DFT results

Task: estimate the rev-vdW-DF2 result for BGaN₂ [P3m1].
Answer: mean atomic volume 12.1 Å^3/atom